Calculated properties

- Ir/Ge (110) interface: r²SCAN with HSE06 band edges electron barrier 0.518 eV, hole barrier 0.134 eV; vs lab value: Ir on Ge: Schottky barrier for electrons 0.42 eV (300 K, n-type; average where reported values spread)
- bilayer with PtSeTe on top of WS2: HSE06 with r²SCAN's spin-orbit shift calculated lower sheet's gap 2.04 eV, calculated upper sheet's gap 1.13 eV
- I41/amd TbPO4(100) on R3m InSe(0001): r²SCAN+rVV10 with HSE06 band edges (remark: 4f levels left out) valence offset (film less substrate) -3.12 eV, conduction offset (film less substrate) 3.66 eV
- ZnGeAs2 (110) [I-42d]/MgMoO4 (110) [C2/m] junction: r²SCAN+rVV10 work of separation 0.281 J/m², shortest distance across 2.02 Å, interface dipole 0.423 eV